formula  symmetry  theory  remark  result
Rb₃Pm₃ThSe₈  R3̄m, #166  r2SCAN+rVV10  4f levels left out  energy above hull 18 meV/atom; density 5.08 g/cm³; formation energy with spin-orbit coupling -2.003 eV/atom
CaTi₂N₃  Immm, #71  r²SCAN  -  plasma frequency 2.90 eV; rms Fermi velocity 3.05 ×10⁵ m/s; resistivity times mean free path 20.8 ×10⁻¹⁶ Ω m²; lowest plasma frequency 2.49 eV; highest plasma frequency 3.35 eV; resistivity times mean free path along best axis 18.0 ×10⁻¹⁶ Ω m²
CdZn4Se4S  Imm2  r²SCAN  -  mean Bader charge (Cd) 0.87 e; mean Bader charge (Zn) 0.85 e; mean Bader charge (Se) -0.83 e; mean Bader charge (S) -0.95 e
PdSnAs₂  C2/m, #12  r²SCAN  -  energy of formation -0.22 eV/atom
Rb2LiSb  Cmcm  r2SCAN+rVV10  -  electron density of states mass 0.20 m_e; effective density of conduction states at 300 K 2.2e+18 per cm³; distance to the next conduction band 0.44 eV; hole mass 3.5 m_e; hole density of states mass 9.9 m_e; effective density of valence states at 300 K 7.8e+20 per cm³
Na₂ClF  P4/nmm, #129  r²SCAN  -  calculated band gap 5.81 eV
monoclinic Rb₂MoO₄  -  r²SCAN  -  mean Bader charge (Rb) 0.88 e; mean Bader charge (Mo) 2.65 e; mean Bader charge (O) -1.10 e
Sr₃Au₁₁  Immm, #71  r²SCAN  -  mean interband ε2 from 800 to 2500 nm 44
SrLaNiO4  I4mm  r2SCAN+U  -  energy of formation -2.67 eV/atom
ScIrAl2  Cmcm  r²SCAN  -  interband ε2 (0.5 eV) 46; interband ε2 (0.75 eV) 36; interband ε2 (1 eV) 33; interband ε2 (1.25 eV) 27; interband ε2 (1.5 eV) 25; interband ε2 (2 eV) 17
Nb₃VIr₄  P2/m, #10  r²SCAN  -  nearest neighbours (V–Ir) 2.69 Å; nearest neighbours (Nb–Ir) 2.74 Å
Co₂GaAl  P4/mmm, #123  r²SCAN  -  mean Bader charge (Co) -1.10 e; mean Bader charge (Ga) 0.20 e; mean Bader charge (Al) 2.00 e